DFT results

At the DFT (LDA) level, Y₂PtSi₃ (P6/mmm, no. 191) shows a D(E) averaged from about 0.4 eV below to about 0.4 eV above E_F of 0.341 states/eV per atom.

According to MS1, a (10-10)-oriented surface of Nb₂Ru (P-3m1, no. 164) (15.6 Å thick layer) (remark: doubtful: it includes the strain energy of another functional's geometry) has a surface formation energy of 2.77 J m⁻².